Simulation summary

BaIr4Se8 (C2/m)
functional: r2SCAN
shear modulus: 50.0 GPa
Young's modulus: 128 GPa
Poisson ratio: 0.28
density: 9.16 g/cm³
hydrostatic bulk modulus: 97.3 GPa
universal anisotropy index: 0.33

orthorhombic AlNb4Ti4 (Fmmm, No. 69)
functional: r2SCAN
shear modulus: 28.8 GPa
Young's modulus: 80.2 GPa
Poisson ratio: 0.39
density: 6.19 g/cm³
hydrostatic bulk modulus: 126 GPa
universal anisotropy index: 1.0

rhombohedral cesium hexafluorobismuthate (R-3, No. 148)
functional: r2SCAN
shear modulus: 6.7 GPa
Young's modulus: 17.4 GPa
Poisson ratio: 0.29
density: 5.04 g/cm³
hydrostatic bulk modulus: 14.1 GPa
universal anisotropy index: 3.5

orthorhombic Mg10LaBa (Pmmm, No. 47)
functional: r2SCAN
shear modulus: 22.9 GPa
Young's modulus: 56.0 GPa
Poisson ratio: 0.22
density: 2.59 g/cm³
hydrostatic bulk modulus: 33.2 GPa
universal anisotropy index: 0.25

Sc3ZrC2S2 (P3m1)
functional: r2SCAN
shear modulus: 104 GPa
Young's modulus: 252 GPa
Poisson ratio: 0.21
density: 4.24 g/cm³
hydrostatic bulk modulus: 143 GPa
universal anisotropy index: 0.01

TiFeCuGa (F-43m)
functional: r2SCAN
shear modulus: 68.3 GPa
Young's modulus: 178 GPa
Poisson ratio: 0.30
density: 7.50 g/cm³
hydrostatic bulk modulus: 148 GPa
universal anisotropy index: 1.6

orthorhombic Au3Ca4Si (Pmm2, No. 25)
functional: r2SCAN
shear modulus: 20.3 GPa
Young's modulus: 53.9 GPa
Poisson ratio: 0.32
density: 6.48 g/cm³
hydrostatic bulk modulus: 48.6 GPa
universal anisotropy index: 1.2

Ti3Ga2N (P4132)
functional: r2SCAN
shear modulus: 109 GPa
Young's modulus: 269 GPa
Poisson ratio: 0.24
density: 6.18 g/cm³
hydrostatic bulk modulus: 170 GPa
universal anisotropy index: 0.00

monoclinic GaIr2Mg8 (C2/m, No. 12)
functional: r2SCAN
shear modulus: 27.7 GPa
Young's modulus: 72.6 GPa
Poisson ratio: 0.31
density: 5.37 g/cm³
hydrostatic bulk modulus: 63.3 GPa
universal anisotropy index: 2.9

orthorhombic PtPdZr2 (Pmn21, No. 31)
functional: r2SCAN
shear modulus: 42.1 GPa
Young's modulus: 116 GPa
Poisson ratio: 0.38
density: 10.5 g/cm³
hydrostatic bulk modulus: 159 GPa
universal anisotropy index: 1.1

tetragonal AlNi9Ge2 (P4/mmm, No. 123)
functional: r2SCAN
shear modulus: 103 GPa
Young's modulus: 265 GPa
Poisson ratio: 0.29
density: 8.81 g/cm³
hydrostatic bulk modulus: 210 GPa
universal anisotropy index: 0.34

tetragonal CuRh2Sc (P4/mmm, No. 123)
functional: r2SCAN
shear modulus: 64.3 GPa
Young's modulus: 172 GPa
Poisson ratio: 0.34
density: 9.08 g/cm³
hydrostatic bulk modulus: 175 GPa
universal anisotropy index: 1.3